PBEsol predicts that BMoV [Cmcm, #63] has a cell volume per atom of 11.1 Å^3/atom. HSE06 gives Co5Sb5V4 [I-4, #82] (remark: doubtful: it includes the strain energy of another functional's geometry) a formation energy per atom of -0.18 eV/atom.